| formula | symmetry | case | method | remark | result |
|---|---|---|---|---|---|
| Ba2NiZn | R3m | (11-20) face, d_slab = 8.7 Å | WC | - | density of states N(E) averaged over approximately EF ± 0.2 eV 0.566 states/eV per atom |
| Cu2HgSnTe4 | I-42m | Be substituting for Cu, 1 in 8 | LDA | doubtful: it includes the strain energy of another functional's geometry | substitutional energy 0.08 eV |